First-principles data

SiO2/Si3N4, N atom (bonded to 1 N at 1.43 Å and 2 Si at 1.72 to 1.74 Å; 3.5 Å from the defect's centre; 3.0 Å into the amorphous Si3N4 from the interface) at interstitial O (charge 0; 0.5 Å into the amorphous Si3N4 from the interface) in a stack / r2SCAN ΔSCF on HSE06 geometries (remark: atoms' shifts narrowly missed their lab check; one small model of the interface) / core-level N 1s binding-energy shift (relative to the same atom without the defect): 1.12 eV
CoFe (Pm-3m), tensile loading in the [110] direction, uniaxial stress state / PBEsol / distance between the Co-Fe neighbours that the load stretches most (at 12.5% tensile strain): 2.593 Å
HfO2/SiO2 on Si0.75Ge0.25(001) pseudomorphically strained to Si, Si atom (bonded to 2 O at 1.59 to 1.62 Å, 1 Ge at 2.37 Å and 1 Si at 2.37 Å; bonded to the added O; 0.4 Å into the Si0.75Ge0.25 from the Si0.75Ge0.25/SiO2 interface at the channel's upper face) at a Si dangling bond (backed by one Ge, one O and one Si) with added O (charge -1; 0.3 Å into the amorphous SiO2 from the Si0.75Ge0.25/SiO2 interface at the channel's upper face) in a stack / PBEsol ΔSCF on HSE06 geometries (remark: atoms' shifts narrowly missed their lab check; one small model of the interface; the alloy is an ordered stand-in; the frozen core made Si's shifts 12% too large in test molecules) / core-level Si 2p binding-energy shift (relative to the same atom without the defect): 0.21 eV / initial-state part of the Si 2p shift (relative to the same atom without the defect): 0.09 eV / final-state (screening) part of the Si 2p shift (relative to the same atom without the defect): 0.12 eV
single O adatom on the Hf(0001) surface / PBEsol / distance to the nearest Hf atom (at its lowest site): 2.05 Å / height above the clean surface's outermost atom (at its lowest site): 1.07 Å / magnitude of its Hirshfeld spin moment (at its lowest site): 0.00 μB / energy in the hcp hollow less that in the fcc hollow: 0.481 eV
α-quartz SiO2 (P3221), vacancy of O next to interstitial H, net spin 0 μB at charge +1 and 1 μB at charge 0 / r2SCAN + one-dimensional multiphonon theory with HSE06 coupling (remark: one charge is never the lowest (negative U); one vibration describes it poorly; from an extrapolated curve; such values missed their lab check badly, and real capture can be far faster) / direct multiphonon capture cross-section at 300 K (electron capture at charge +1): 1.4e-14 cm²
near-interface V_Ga, fully strained (pseudomorphic) Al0.5Ga0.5N on GaN(0001), 1.0 Å into Al0.5Ga0.5N from interface 2, N-face GaN (000-1) / Al0.5Ga0.5N, 4-fold N coordination / HSE06 (remark: one site in one model; this method missed its lab check) / vertical level above valence band of GaN (charge 0 to -1): 1.93 eV / relaxation energy after the vertical transition (charge 0 to -1): 0.65 eV / vertical level above valence band of GaN (charge -1 to 0): 0.71 eV / relaxation energy after the vertical transition (charge -1 to 0): 0.57 eV / mass-weighted displacement ΔQ between the charge states (0/-1): 1.8 amu^½ Å
amorphous In-Ga-Zn oxide (In:Ga:Zn = 1:4:1), O atom (bonded to 1 In, 2 Ga and 1 Zn; 3.97 Å from the defect) at interstitial H (charge -1; as a hydroxyl; nearest metals Ga at 2.4 Å, Zn at 2.5 Å, Ga at 2.8 Å, In at 2.8 Å and Zn at 3.0 Å) / LAK on r2SCAN geometries (remark: such values missed their lab check; a learned potential made the glass; metals trap two of the electrons, and in HSE06 such forms are almost never as stable as charge +1) / quadrupole coupling C_Q of ¹⁷O: 2.77 MHz
β-Si3N4(0001) functionalized with NH2 at 6.0/nm² and NH at 6.0/nm², band of the rock of NH2 bonded to two Si (one mode per cell) at the reacting site before the step N-MoCl4* + NH3 → N-MoCl3(NH2)* + HCl (earlier: MoCl5 binds at N-H and loses Cl as HCl; one surface proton had also moved), lateral cell size 1.5 nm² / r2SCAN+rVV10 (remark: such values missed their lab check in r2SCAN+rVV10; less sure, as it couples to atoms that were held) / harmonic wavenumber with D in place of H: 606 cm-1
carbon on the oxygen site with added fluorine near the interface of a-HfO2 on a-In2O3, d_int = 2.3 Å (in a-In2O3, from interface #1) / r²SCAN (remark: one site in one model; includes a wider rearrangement of the stack; a lower state of another sort isn't counted; an unsure charge correction; not checked against measurements) / passivation reaction energy (negative if exothermic) exchanging atoms with F2 molecules (Fermi level at mid-gap of amorphous In2O3): -2.84 eV / passivation reaction energy (negative if exothermic) from HF, releasing 1/2 H2 (Fermi level at mid-gap of amorphous In2O3): -0.02 eV
HfZrO4 (Pc), substitutional Y impurity at the Hf site paired with a substitutional Ta impurity at the Hf site, polar orthorhombic phase, Hf and Zr in alternate (001) planes, charge 0, atom: Ta with 7 O at 1.89 to 2.22 Å, part of the defect / PBEsol ΔSCF on r2SCAN geometries (remark: such values missed their lab check, which had only other elements; the frozen core may make Ta's shifts 10 to 20% too large) / core-level Ta 4f binding-energy shift (relative to Ta on Hf's site at charge +1): -0.20 eV
Si-N bond scission by aqueous H3PO4 in Si(NH2)2(OH)-NHSiH3 (a model cluster for Si3N4), 6 added explicit waters, c(etchant) = 1 mol/L, along the associative path / LC-ωPBE-D3(BJ)/SMD//B3LYP-D4 (remark: this method missed its lab check) / Gibbs energy of the third intermediate relative to the separated reactants (adduct, 25 °C): -48.6 kJ/mol / Gibbs energy of the fourth transition state relative to the separated reactants (H transfer, 25 °C): -45.2 kJ/mol / Gibbs energy of the fourth intermediate relative to the separated reactants (adduct, 25 °C): -45.8 kJ/mol / Gibbs energy of the fifth transition state relative to the separated reactants (2 H transfers, 25 °C): -39.6 kJ/mol / Gibbs energy of the fifth intermediate relative to the separated reactants (adduct, 25 °C): -81.7 kJ/mol / Gibbs energy of the sixth transition state relative to the separated reactants (Si-N breaks, 25 °C): -54.3 kJ/mol
wurtzite-phase ZnO(10-10) carrying 3.0 terminal OH/nm², 3.0 bridging OH/nm² and 3.0 H2O/nm², reaction O-H* + Zr(NMe2)4 → O-Zr(NMe2)3* + HNMe2 (first ligand exchange), 1.34 nm² slab cell / r2SCAN+rVV10 / length of the new Zr-O bond in the product: 2.10 Å
SiO2 on Si(111), Si atom (bonded to 1 H at 1.47 Å and 3 O at 1.63 to 1.65 Å; 1.6 Å from the defect's centre; 2.6 Å into the amorphous SiO2 from the interface) at an O dangling bond (backed by one Si) (charge 0; spin moment 1 μB; 4.2 Å into the amorphous SiO2 from the interface) in a stack / HSE06 ΔSCF (remark: atoms' shifts narrowly missed their lab check; one small model of the interface; the mean of any spin-split line; atoms move off their sites; the defect has rebonded away from its first site; the frozen core made Si's shifts 12% too large in test molecules; includes this model's interface dipole) / core-level Si 2p binding-energy shift (relative to the mean line inside the Si without the defect): 3.48 eV
Ni(NO)_ads → Ni_ads + NO_ads step on the Al-terminated NiAl(100) surface / rev-vdW-DF2 / Ni-N distance in the transition state (breaking bond): 2.36 Å / magnitude of the transition state's imaginary frequency (rigid slab): 127 cm-1 / net Bader charge on the adsorbate in the transition state: -2.54 e / zero-point correction to the forward barrier: -0.06 eV
MoI4 adsorbed on Si-terminated tetragonal MoSi2(112) precovered with 7.3 H per nm², 1.24 nm² cell / r2SCAN+rVV10//rev-vdW-DF2 (remark: the same calculation in rev-vdW-DF2 missed its lab check on clean surfaces; the surface itself rearranges; the layer rearranges into a higher form than its reference, and a lower one may exist; it may split as it lands) / adsorption energy (negative if bound): -2.04 eV
Si-Si bond oxidation of SiH3-SiH3 (silicon cluster model) by H2SO5 in aqueous solution, one-step oxidation by 1 molar preassociated etchant with 3 added explicit waters / LC-ωPBE-D3(BJ)/SMD//B3LYP-D4 (remark: this method missed its lab check) / log10 of the Eyring rate per bond in s⁻¹ (25 °C, 1 mol/L of preassociated etchant): -13.4
the aqueous conversion of [Ta(C6H5O3)(OH)4] (distorted octahedral, singlet, ligand bound by 1 carbonyl O and 1 phenolic O) to [TaO(C6H5O3)(OH)2] (square pyramidal, singlet, ligand bound by 1 carbonyl O and 1 phenolic O), balanced by liquid water; ligand, in any protonation state: maltolate / PBE0-D3(BJ)/SMD//B3LYP-D4 with no outer waters (remark: not checked against measurements) / standard Gibbs energy change at 25 °C: 10.4 kJ/mol
polar orthorhombic ZrO2 (space group 29) with cation-site Er at 6.25% and compensating O vacancies on 1.56% of the O sublattice, film orientation (111), biaxial strain +2%, one Zr30Er2O63 SQS, switching path: uniform, polar ↔ spacer layer swap / r2SCAN+rVV10 (remark: not checked against measurements) / switching barrier: 16.5 meV per formula unit / energy of the reversed state relative to the start, with the dopants left in place: 9.1 meV per formula unit / spontaneous polarization (half the charge switched along c): 41.0 μC/cm² / spontaneous polarization (normal to the film): 23.3 μC/cm²
amorphous In-Ga-Zn oxide (In:Ga:Zn = 10:1:1), O atom (bonded to 3 In; 3.01 Å from the defect) at interstitial H (charge -1; as a hydroxyl; nearest metals In at 2.7 Å, In at 2.8 Å, In at 2.8 Å, In at 3.0 Å and In at 3.0 Å) / LAK on r2SCAN geometries (remark: such values missed their lab check; a learned potential made the glass; metals trap two of the electrons, and in HSE06 such forms are almost never as stable as charge +1; includes a lasting rearrangement of the glass) / quadrupole coupling C_Q of ¹⁷O: 4.45 MHz
wurtzite GaN (P63mc), Sc on Ga's site next to Si on Ga's site, charge +1, atom: Sc with 4 N at 2.04 to 2.12 Å, part of the defect / PBEsol ΔSCF on r2SCAN geometries (remark: such values missed their lab check, which had only other elements) / core-level Sc 2p binding-energy shift (relative to Sc on Ga's site at charge 0): 0.54 eV
amorphous HfO2/amorphous InGa3Zn2O8 heterostructure, added F atom (bonded to 3 Hf at 2.20 to 2.31 Å; 2.1 Å into the amorphous HfO2 from the interface) at an O vacancy with added 2 F (charge 0; 1.4 Å into the amorphous HfO2 from the interface) in a stack / PBEsol ΔSCF on HSE06 geometries (remark: atoms' shifts narrowly missed their lab check; one small model of the interface; includes a wider rearrangement of the stack) / core-level F 1s binding energy (on a scale that puts the mean O 1s line of the amorphous HfO2 at 531 eV, calibrated to one measured line of each element): 686.27 eV
a-Ga-Zn-O (cation ratio Ga:Zn = 1:2), O atom (neighbours Ga at 1.86 Å (which has 4 O), Zn at 1.95 Å (4 O), Zn at 1.97 Å (4 O), Zn at 2.20 Å (4 O)), defect-free, melt-quenched sample 2, broadened by 1 eV, energy scale aligned to the experimental peak of ZnO / r2SCAN with a full core hole (remark: not checked against measurements; a learned potential made the glass) / peak cross-section of the O K-edge absorption (1st of 3 peaks): 1.18 Mb / peak cross-section of the O K-edge absorption (2nd of 3 peaks): 0.98 Mb / peak cross-section of the O K-edge absorption (3rd of 3 peaks): 0.65 Mb
dangling bond of Ge3≡Ge• type near the Ge(110)/GeO2 interface, 0.8 Å into the Ge from interface 2, total charge 0, reaction: Ge• + H2 → Ge-H + H / r2SCAN + harmonic transition-state theory (remark: one path at one site in one model; the released atom ends up bonded, not free; only H's modes are counted; no tunnelling; not checked against measurements) / kinetic isotope effect on the forward rate, hydrogen over deuterium (at 125 °C): 4.9 / kinetic isotope effect on the forward rate, hydrogen over deuterium (at 400 °C): 2.8 / kinetic isotope effect on the reverse rate, hydrogen over deuterium (at 125 °C): 4.2 / kinetic isotope effect on the reverse rate, hydrogen over deuterium (at 400 °C): 2.3
Au (Fm-3m), selenium on a gold site at a coherent twin boundary (CTB) on (111), relative to the bulk site / r2SCAN (VASP) (remark: not checked against measurements; a lower structure may be missing) / site energy (0.0 Å from the fault's middle, in hexagonal stacking): -0.045 eV / site energy (2.4 Å from the fault's middle, in cubic stacking): -0.050 eV / site energy (4.8 Å from the fault's middle, in cubic stacking): -0.003 eV